DFT results

r2SCAN-D4/SMD//B3LYP-D4 gives the conversion of SiF3(Si(GeH3)3) and H2O into SiF3(OH) and SiH(GeH3)3 in water (1 M in pure H2O, no dissociation, no explicit solvent waters) (remark: checked against only a few measurements) a ΔrG(25 °C) of -101.0 kJ/mol.

PBE0-D3(BJ)/SMD//B3LYP-D4 predicts that the aqueous reaction H2O2 + Sn(OH)3(OSnF2(OH)) → SnF2(OH)(OOH) + Sn(OH)4 (undissociated molecules at 1 mol/L in pure water, no explicit solvent) (remark: checked against only a few measurements) has a ΔrG(25 °C) of 14.6 kJ/mol.